- reaction Rh(cod)(Cp)* → Rh(cyclo[CCHCHCHCH])(cod)* + H* on Rh(111) precovered with 5.7 NH per nm², 1.57 nm² cell, cod: 1,5-cyclooctadiene: harmonic transition-state theory on rev-vdW-DF2 (remark: this method missed its lab check on clean surfaces' barriers; may be too fast, as any rise to the separated fragments isn't counted) lg(k_fwd/s⁻¹) at 200 °C 5.2, lg(k_fwd/s⁻¹) at 300 °C 6.5, lg(k_fwd/s⁻¹) at 400 °C 7.5
- SiGe (F-43m) with C on 3.12% of the Ge sites (7.3×10²⁰ cm⁻³), ordered alloy, periodic array of neutral dopants, at the undoped r2SCAN lattice, no spin-orbit coupling: LAK on r2SCAN geometries (remark: not checked against measurements) change in VBM energy due to doping, with the host atom cores as reference -0.010 eV, spectral weight PKm(k) of the valence band edge state 96 %, VBM weight on C 1.1 %, ΔE_CBM (doped minus undoped, host cores aligned) -0.044 eV, CBM spectral weight 86 %, C-projected weight of the conduction-band edge 2.1 %
- bare Ir(111), C atom (in CH3; bonded to 3 H, and to Ir of the surface) of the adsorbed product of the step GaMe3 → GaMe2* + Me*, coverage 0.98 per nm²: PBEsol ΔSCF on r2SCAN+rVV10 geometries (remark: not checked against measurements; the product may have lower forms) work-function-corrected C 1s BE shift (adsorbate-free surface Φ added) relative to C coordinated to 3 H and one Ga in trimethylgallium (TMG) vapor -1.21 eV
- alpha-silicon nitride (space group #159), substitutional Pd on the Si site (Pd_{Si}), Wyckoff position 6c, coordinated by 4 N at an average distance of 1.74 Å, most favourable growth conditions, Δμ_Pd = -0.28 eV and Δμ_Si = -1.6 eV relative to the elemental phases: r2SCAN with HSE06 band edges (remark: an unsure finite-size correction; not checked against measurements) formation energy (charge -3, Fermi level at VBM) 17.44 eV, formation energy (charge -4, Fermi level at VBM) 22.14 eV
- Σ5 (310) twin boundary in B20 CoSi: r2SCAN + Landauer transport (remark: this method missed its lab check on pure metals' clean boundaries; sensitive to the cell, as the crystal has few channels; may not be converged) specific resistance 34.2 fΩ m², mean electron reflection probability 69.2 %, area-normalized Landauer conductance 0.02025 ×10¹⁵ S/m²
- clean Si(001)-2×1, reaction SnH4(g) → SnH3* + H* (dissociative adsorption; SnH3 goes to the Ge atom and H to the Si atom) at neighbouring atoms of two dimers in one row (bare Si and bare Ge), 2.36 nm² cell: rev-vdW-DF2//r2SCAN+rVV10 (remark: not checked against measurements) energy of adsorption before reaction, with negative values for bound states -0.58 eV, overall reaction energy, from the separated reactants to the product -1.93 eV
- dissociation of adsorbed CH3NHCH into adsorbed CH3NHC and H on Ru(10-11): RPBE//rev-vdW-DF2 (remark: not checked against measurements) reaction energy with each species adsorbed separately -0.58 eV
- isolated neutral Cu–Os diatomic system, spin-polarized (unrestricted), lowest state found: scalar-relativistic r2SCAN ⟨S^2⟩ at 0.35 Å separation 0.76, ⟨S^2⟩ at 0.4 Å separation 0.76, ⟨S^2⟩ at 0.45 Å separation 0.76, ⟨S^2⟩ at 0.5 Å separation 0.76, ⟨S^2⟩ at 0.6 Å separation 1.17, ⟨S^2⟩ at 0.7 Å separation 0.78
- the gas-phase reaction AlHEt2 → AlHEt + Et: PBE0-D3(BJ) reactant Al-C distance to the leaving group 1.962 angstrom, sum of Wiberg-Mayer bond orders to the leaving ligand 0.83, relaxed stretching force constant of the bond being broken 220 N/m, net Bader charge on the leaving group in the reactant -0.75 e, electronic bond dissociation energy without fragment relaxation 356 kJ/mol
- aqueous [CrF(H2O)5]²⁺, octahedral, quartet: ωB97M-V/SMD//B3LYP-D4 with no outer waters E(HOMO) -11.586 eV, lowest virtual orbital energy εL (possibly a diffuse state) -0.147 eV, implicit solvation energy -1003.8 kJ/mol, total dipole moment (COM origin) 9.66 D
- isolated neutral Ne–V diatomic system, spin-polarized (unrestricted), lowest state found: scalar-relativistic r2SCAN number of excess majority-spin electrons at a distance of 0.125 Å 3, number of excess majority-spin electrons at a distance of 0.15 Å 3, number of excess majority-spin electrons at a distance of 0.2 Å 1, number of excess majority-spin electrons at a distance of 0.25 Å 1, number of excess majority-spin electrons at a distance of 0.3 Å 1, number of excess majority-spin electrons at a distance of 0.35 Å 1
- the gas-phase ion-pair formation e⁻ + SiCl2(SH) → SiCl2⁺ + SH⁻ + e⁻: r2SCAN-D4//ωB97X-D3(BJ) (remark: not checked against measurements) thermodynamic threshold energy at 0 K 9.39 eV
- hydrogen transfer from adsorbed CH3CHCH to the Si-terminated (10-11) surface of hexagonal MoSi2 to form adsorbed CH2CHCH: harmonic transition-state theory on optB88-vdW//rev-vdW-DF2 (remark: the same calculation in rev-vdW-DF2 missed its lab check on barriers) lg(k_fwd/s⁻¹) at 200 °C 1.6, lg(k_fwd/s⁻¹) at 300 °C 3.6, lg(k_fwd/s⁻¹) at 400 °C 5.0, common logarithm of the rate constant of the back reaction in s⁻¹ per site, at 300 °C and unit coverages 3.1
- hydroxylated (101) surface of α-cristobalite SiO2, 4.9 OH nm⁻², all single silanols, reaction O-SiMe3* + AlCl3 → O-AlCl2* + SiMe3Cl (inhibitor's displacement; following O-H* + SiMe3(NMe2) → O-SiMe3* + HNMe2; the grafted Si is bonded to one O of the surface), 1.63 nm² supercell: ωB97M-V//r2SCAN+rVV10 (remark: not checked against measurements; a higher saddle may lie on the way; other bonds change too) activation barrier relative to the adsorbed state 1.33 eV, relative energy of the transition state (zero = separated reactants) -0.33 eV, Ea,rev (from adsorbed products) 1.10 eV, overall barrier height, largest energy difference between any state and a later, higher one, counting desorption 1.33 eV
- wurtzite Al0.67Sc0.33N with As on 4.17% of the anion sites, stress-free, one quasi-random Al32Sc16N46As2 cell: r2SCAN+rVV10 mean Born effective charge of arsenic at right angles to the c axis -1.73 e, mean Z*33 of As (3 ∥ c) -3.05 e
- bare Si(100) in the p(2×2) buckled-dimer reconstruction, O atom (in C5H7O; bonded to C, and to Si of the surface) of reacted acetylacetone (enol) (split into C5H7O (on Si) and OH (on Si)), adsorbed at an areal density of 0.85/nm²: r2SCAN+rVV10 (remark: other products may be lower) O–C bond length 1.28 angstrom, length of the O-Si bond to the substrate 1.74 angstrom, z − z(top heavy atom of the adsorbate-free surface) 1.1 angstrom
- reaction In(PH3)(g) + e⁻ → In⁻(g) + PH3⁺(g) + e⁻: PBE0-D3(BJ)//ωB97X-D3(BJ) (remark: not checked against measurements; an atom's spin-orbit lowering may be too small) thermodynamic threshold energy at 0 K 9.51 eV
- transition state of the gas-phase ligand exchange Ir(acac)(CO)2 + BH3 → IrH(CO)2 + BH2OC(CH3)(CHC(CH3)(O)), singlet path, step 2 of 2; acac: acetylacetonate: ωB97X-D3(BJ) absolute value of the imaginary frequency 285 cm-1, length of the extra iridium-boron bond connecting the two reaction partners 2.38 angstrom, Ir-B MBO (additional reactant–reactant bond) 0.50, sum of Hirshfeld charges on the atoms of the first reactant 0.15 e
- clean RuAl(110) slab, C atom (bonded to H and 2 C, and to Ru of the surface; one of 4 alike) of intact adsorbed CpH, adsorbed at an areal density of 1.00/nm²: r2SCAN ΔSCF on r2SCAN+rVV10 geometries (remark: not checked against measurements) core-level C 1s binding-energy shift (relative to C bonded to H and 2 C in gaseous CpH, 1.35 and 1.50 Å from its heavy neighbours, after adding the adsorbate-free surface's work function) -1.57 eV, initial-state part of the C 1s shift (relative to C bonded to H and 2 C in gaseous CpH, 1.35 and 1.50 Å from its heavy neighbours, after adding the adsorbate-free surface's work function) 1.23 eV, final-state (screening) part of the C 1s shift (relative to C bonded to H and 2 C in gaseous CpH, 1.35 and 1.50 Å from its heavy neighbours, after adding the adsorbate-free surface's work function) -2.80 eV
- clean (110) facet of rutile-structured SnO2, ligand transfer O* + SOCl2 → O-SOCl* + Cl*, which hands Cl to a top Sn atom (originally bonded to 5 O), 1.29 nm² supercell: RPBE//r2SCAN+rVV10 (remark: not checked against measurements; a barrierless path may exist; a lower path may exist; sensitive to the slab's thickness) activation barrier relative to the adsorbed state 0.13 eV, apparent activation barrier relative to the separated reactants 0.13 eV, barrier height for the reverse reaction 1.29 eV
- ordered Ge0.25Si0.75 (space group #115), substitutional Sr on the Ge site (Sr_{Ge}), ordered phase of the alloy: r2SCAN unpaired electron count at charge 0 0.0, unpaired electron count at charge -1 1, unpaired electron count at charge -2 0.0, on-site magnetic moment of Sr in the -1 charge state, integrated over the PAW sphere 0.02 Bohr magnetons
- intermediate in the gas-phase ligand-exchange reaction ScBr3 + Zn(C2H5)2 → Sc(C2H5)Br2 + Zn(C2H5)Br, off-path singlet with both the original and the newly formed bonds: ωB97X-D3(BJ) interatomic distance R(Sc-Br) for the bond cleaved during the reaction 2.49 angstrom, MBO of the Sc–Br bond that breaks in the reaction 0.89, interatomic distance R(Zn-C) for the bond cleaved during the reaction 2.16 angstrom, MBO of the Zn–C bond that breaks in the reaction 0.51, Sc–C distance (bond formed in the reaction) 2.22 angstrom, Mayer bond order of the Sc–C bond formed in the reaction 0.62
- La-for-Hf substitution at the (100)-plane 180° ferroelectric domain wall in o-phase (Pca2_1) HfO2, tetragonal order parameter of equal sign on both sides, polar layers in registry, charge q = -1, defect at (0, 0, 0) referred to the nonpolar parent cell, 51 Å² of wall per defect, wall moves by O shifting within its tetrahedral cation cage: r2SCAN on r2SCAN+rVV10 geometries (remark: not checked against measurements; the wall slides freely from some places; the fixed cell favours places midway through a step; depends on the cell's width; uncorrected for its images' field, which can attract the wall) maximum cumulative energy rise as the domain wall passes the defect, easier direction 0.506 eV, overall migration barrier of the domain wall past the defect in the harder direction 0.514 eV
- gaseous silicon tetrafluoride (SiF4), Si atom (bonded to 4 F), isolated gas-phase molecule: HSE06 ΔSCF on r2SCAN+rVV10 geometries EB(Si 2p3/2) (E_vac = 0, calibrated to one experimental line) 111.97 eV, ΔBE(Si 2p3/2) vs. gas-phase SiH4 (reference Si bonded to 4 H) 4.87 eV
- α-molybdenum ditelluride, substitutional Ru on the Mo site (Ru_{Mo}): r2SCAN+rVV10 with HSE06 band edges (remark: less sure for a partly filled d or f shell; a charge may not be stable) double donor level (2+/+) above Ev 0.25 eV, double donor level (2+/+) below Ec 0.94 eV
- gas-phase reaction NbCl5(OH2) → NbCl5 + H2O: a collision-limit estimate on r2SCAN-D4//PBE0-D3(BJ) (remark: not checked against measurements) log10 of the upper limit to the high-pressure-limit rate constant (s⁻¹) at 200 °C 9.6, log10 of the upper limit to the high-pressure-limit rate constant (s⁻¹) at 300 °C 10.8, log10 of the upper limit to the high-pressure-limit rate constant (s⁻¹) at 400 °C 11.5
- homogeneous gas reaction of PtCl2(CO) with N2O yielding PtOCl2(CO) and N2 by transfer of an oxygen atom: PBE0-D3(BJ)//ωB97X-D3(BJ) (remark: the same calculation in ωB97M-V missed its lab check on transition metals' reaction enthalpies; strong spin-orbit coupling is left out) molar reaction enthalpy ΔrH at T = 298 K -8.1 kJ/mol
- amorphous mixed oxide of indium, gallium and zinc in the atomic proportions 4:2:3, In atom (bonded to 6 O; 3.51 Å from the defect) at interstitial H (charge +1; as a hydroxyl; nearest metals Zn at 2.3 Å, Zn at 2.4 Å, Zn at 2.4 Å, In at 2.5 Å and Ga at 3.0 Å): HSE06 on r2SCAN geometries (remark: such values missed their lab check, which had only other elements; a learned potential made the glass) QCC C_Q for In-115 305 MHz
- (110) surface of ZnF2, ligand transfer F* + SiHCl(CH3)2 → Cl* + SiHF(CH3)2, which hands Cl to a top Zn atom (originally bonded to 5 F), 1.65 nm² supercell: r2SCAN+rVV10 q_Bader(Zn, reacting atom) at the TS 1.47 e, q_Bader(F, reacting atom) at the TS -0.82 e, q_Bader(Si, reacting atom) at the TS 2.89 e, q_Bader(Cl, reacting atom) at the TS -0.67 e
- 4H-silicon carbide, substitutional Zn on the Si site (Zn_{Si}), 4H polytype, charge -1, spin 1/2, on the hexagonal site of Si, about Cs symmetry, nucleus: Zn with 4 C at 2.00 to 2.17 Å, part of the defect, 2.17 Å from the atom with the most spin: PBEsol on HSE06 geometries (remark: a mean over unlike nuclei or directions) ⁶⁷Zn quadrupolar coupling constant CQ 39.1 MHz, spin density integrated over the atom's Voronoi cell 0.078 electrons
- CH3NH2* dissociation into CH3* + NH2* on the nitrogen-terminated (10-11) surface of ε-TaN: rev-vdW-DF2 (remark: this method missed its lab check) forward activation barrier from the adsorbed reactant 1.63 eV, apparent activation barrier, referenced to the gas-phase reactant -0.25 eV
- polar o-ZrO2 co-doped on the cation sublattice with Y (6.25%) and Nb (6.25%), σ = 0, one Zr28Y2Nb2O64 SQS supercell, coherent polarization reversal with polar/spacer layer exchange: PBEsol (remark: the same calculation in r2SCAN+rVV10 missed its lab check; real films switch at far lower fields) homogeneous-switching coercive field from the path's steepest slope, forward 8.5 MV/cm, intrinsic switching field from the maximum slope of the energy path, backward 9.8 MV/cm